Computed values

substitutional Mn on the Ni sublattice at the NiAl(110)/N-terminated wurtzite AlN(000$\bar{1}$) coincidence interface, most open Ni site substituted (one solute per 0.93 nm²), 8:11 commensurate cells, misorientation 12.4°, AlN strains 3.7% and -2.7% by r2SCAN (remark: not checked against measurements; an idealized interface, with no sites tried inside the AlN) => E$_{seg}$ relative to a substitutional site in bulk NiAl (negative if bound) -0.90 eV
Mo substituting for Al at the Σ9 (221)[1-10] symmetric tilt grain boundary in CsCl-type NiAl, one solute atom per 0.74 nm² by RPBE (remark: not checked against measurements) => solute segregation energy to the energetically preferred site from a substitutional site in bulk NiAl (negative if bound) -0.77 eV
Co substituting for Al at the coincidence interface of NiAl(110) with O-terminated α-quartz SiO2(0001), substituting on the most open Al site, one solute atom per 1.74 nm², matched at 15:8 surface cells, rotated by 30°, SiO2 strained by 2.9% and 0.8% by r2SCAN (remark: not checked against measurements; an idealized interface, with no sites tried inside the SiO2; the partner has distorted) => E$_{seg}$ relative to a substitutional site in bulk NiAl (negative if bound) 0.22 eV
phosphorus substituting for aluminum at the coincidence interface of NiAl(110) with two graphene layers, area per solute 1.04 nm², commensurate at 9:20 surface cells, twist angle of 30°, in-plane strains of 0.8% and -1.2% in the graphene by RPBE+D4 (remark: not checked against measurements; an idealized interface, with no sites tried inside the graphene) => solute segregation energy to the energetically preferred site from a substitutional site in bulk NiAl (negative if bound) -0.94 eV